First-principles data

HSE06 on r2SCAN geometries gives a Zn atom (bonded to 4 O; 2.42 Å from the defect) at an O vacancy holding two H (charge +2; as one H on metal and a hydroxyl; the missing O was bonded to 2 Ga and 1 Zn; nearest metals Ga at 1.9 Å, Ga at 2.2 Å, Zn at 2.6 Å, Ga at 3.0 Å and Ga at 3.6 Å) in amorphous In-Ga-Zn oxide (In:Ga:Zn = 1:4:1) (remark: such values missed their lab check; a learned potential made the glass) a ⁶⁷Zn NQCC (C_Q) of 22.1 MHz.

HSE06 on r2SCAN geometries predicts that a Ga atom (bonded to 5 O; 1.99 Å from the defect) at an O vacancy (charge +2; the missing O was bonded to 3 Ga; nearest metals Ga at 1.9 Å, Ga at 1.9 Å, Ga at 2.0 Å, Ga at 3.5 Å and Ga at 3.6 Å) in indium gallium oxide (amorphous, 1 In per 5 Ga) (remark: such values missed their lab check; a learned potential made the glass) has a ⁷¹Ga C_Q of 18.4 MHz.